Simulation summary

ordered ThTe0.5Se0.5 in #166 by r2SCAN+rVV10 → net spin moment 0.00 μ_B/atom
Bi4Cu2O4Te3 in #139 by HSE06 → mean atomic volume 19.7 Å³ per atom
hexagonal delafossite CuO2Y by a learned potential, on slabs that it relaxed and DFT didn't → average surface energy of the equilibrium crystal shape from slabs relaxed with a machine-learned potential rather than DFT 1.17 J m-2, area fraction of the dominant facet family in the Wulff shape (MLIP-relaxed slabs, no DFT relaxation) 59 %, flatness of the Wulff construction from slabs optimized with a machine-learned interatomic potential and not with DFT 1, elongation of the equilibrium crystal shape from slabs relaxed with a machine-learned potential rather than DFT 1.52, sphericity Ψ of the Wulff construction from slabs optimized with a machine-learned interatomic potential and not with DFT 0.91
Ag5Fe4Ga3Se12 in #82 by r2SCAN → calculated density 5.47 g/cc, energy relative to competing phases 45 meV/atom, E_coh 3.40 eV atom⁻¹, total density of states (TDOS) at E_F 0.27 per eV per atom
copper(III) oxide in #167 by HSE06 → calculated band gap 2.11 eV
calcium orthovanadate in #70 by r2SCAN → formation enthalpy -3.09 eV atom⁻¹ [experiment: Ca3V2O8 (R3c): formation enthalpy -3777.9 kJ/mol (298 K)]
Li2NiO3 in C2/c by r2SCAN+U → mean atomic volume 7.8 Å³ per atom
Hg36O38 in #5 by HSE06 → calculated lowest direct bandgap 3.02 eV, calculated band gap including spin-orbit coupling 3.03 eV, calculated density 9.53 g/cc, energy relative to competing phases 31 meV/atom
germanium disulfide in #142 by HSE06 → net spin moment 0.00 μ_B/atom
Mn2RhAu in P4/nmm, (001) surface, slab: large by r2SCAN → E_ad of H using r²SCAN 0.14 eV, E_ad of O using r²SCAN 1.69 eV, difference in adsorption energies (H minus O) at the r²SCAN level -1.54 eV
Ba3Sr2Sc4NbO13 in P2/m by r2SCAN → E_surf for the lowest-energy termination of the most easily formed face 0.64 J m-2
NbNi3 in #11 by r2SCAN → formation enthalpy -0.28 eV atom⁻¹ [experiment: NbNi3 (δ): formation enthalpy -130 kJ/mol, or -0.33 eV/atom]